Computed values

| Crystal | Symmetry | Case | Theory | Remark | Result |
|---|---|---|---|---|---|
| C3Ti2V2 | C2/m | (0 0 1) surface plane, slab thickness = 9.9 Å | PBEsol | - | total magnetic moment per atom 0.2 Bohr magnetons per atom |
| Ca2PdAuAl2Ge2 | Pm | - | rev-vdW-DF2 | - | N(E) within ~0.4 eV of E_F 0.324 states/eV per atom |
| ordered Hf2Sn0.5Ge0.5 | P4/mcc | point defect Al_{Ge}, with 25% aluminum | optB88-vdW | - | N(E) within ~0.4 eV of E_F 0.523 states/eV per atom |
| HfLi2Na2O4 | C2/m | (0 0 1) surface plane, slab thickness = 6.1 Å | r2SCAN | - | mean nearest-neighbour distance 2.020 Å; slab thickness d between the centres of the outermost atoms 4.573 Å; shortest interatomic distance 1.856 Å |
| CrMo2N4Ru | P3m1 | neutral point defect V_{Ru}, 32-atom simulation cell, with respect to the elemental phases | LDA | doubtful: it includes the strain energy of another functional's geometry | E_form -1.6 eV |
| tetradymite-type Sb2SeTe2 | R-3m | point defect S_{Te}, on 1 of 14 sublattice sites | r2SCAN+D3(BJ) | - | lattice parameter a 4.180 Å; length of lattice vector c 30.49 Å; average distance from the dopant site to its 3 nearest neighbors 2.671 Å; lattice volume change on a per-atom basis -1.114 % |
| IrRuScZr | Imm2 | - | PET-OMat-S (machine-learned potential) | - | VRH shear modulus G 75.99 GPa; VRH Young's modulus 198.3 GPa; ν_VRH 0.305; aggregate compressional wave velocity V_P 5.112 km s⁻¹; aggregate shear-wave velocity V_S 2.709 km s⁻¹; Θ_D (elastic) 349.1 K |
| CoIrRu16 | C2/m | - | vdW-DF2 | doubtful: it includes the strain energy of another functional's geometry | IrRu8–CoRu8 mixing energy (I4/mmm endmembers as reference) 0.850 meV atom⁻¹ |
| ZrSn2PtSe8 | C2 | sheet, 2 layers | HSE06 | - | ionization energy 6.4 eV |
| cryolite-type sodium hexafluoroscandate | - | (0 0 1) surface plane, slab thickness = 16.2 Å | PET-MAD-S 1.6 (machine-learned potential) | - | surface energy 0.5 J/m2 |
| As3Bi4 | R-3m | neutral point defect V_{Bi} (6-fold site), 28-atom cell, Bi-rich growth conditions | PBEsol | - | E_form 0.6 eV |
| InNiPdY | F-43m | (1 1 0) surface plane, slab thickness = 9.3 Å | optB86b-vdW | - | work function φ 3.6 eV |